Calculated properties

alpha-Al2O3 [R-3c], (O_{i}–O_{i}) defect complex, charge +2, spin 1, about C1 symmetry, nucleus: O with 1 O at 1.31 Å and 1 Al at 1.80 Å, part of the defect, 2.67 Å from the atom with the most spin by PBEsol on HSE06 geometries → isotropic hyperfine interaction with the oxygen-17 nucleus -7.48 MHz, oxygen-17 anisotropic hyperfine constant b, defined by A∥ = a + 2b -29.7 MHz, electric quadrupole interaction constant eQV_zz/h of O-17 -14.3 MHz, Voronoi atomic spin population ρ 0.335 electrons
α-quartz SiO2 [P3221], Ga on Si's site next to P on Si's site, charge -1, spin 1/2, about C1 symmetry, nucleus: O with 1 Si at 1.61 Å and 1 P at 1.69 Å, 1.69 Å from the atom with the most spin by HSE06 hybrid DFT (remark: this charge is never the stable one) → isotropic hyperfine interaction with the oxygen-17 nucleus -151 MHz, oxygen-17 anisotropic hyperfine constant b, defined by A∥ = a + 2b -28.0 MHz, electric quadrupole interaction constant eQV_zz/h of O-17 -6.05 MHz, η_Q 0.48, Voronoi atomic spin population ρ 0.174 electrons, integrated s spin density inside the atomic PAW sphere 0.017 electrons